Compound, System, Functional, Remark, Result
the reaction CH3CH(CH3)OH* → CH3C(CH3)OH* + H* on Ru(0001) precovered with 5.9 CH3 per nm², 1.02 nm² cell, rev-vdW-DF2, this method missed its lab check on clean surfaces' barriers, "activation barrier from the adsorbed reactant 1.27 eV; energy of the transition state relative to the gas-phase reactant 0.68 eV; energy of the transition state less that on the clean surface, both relative to the gas 0.78 eV"
bare Ir(111), "ordered monolayer of the phosphonic acid C18H39O3P (R-PO(OH)2 → RPO3H* + ½ H2, R = octadecyl), 5.24 molecules per nm², 1 per cell", BEEF-vdW on rev-vdW-DF2 geometries, not checked against measurements; a thicker slab probably binds a little more strongly, "reaction energy per molecule (from the uncoated surface and the gas, negative if favourable) -1.94 eV"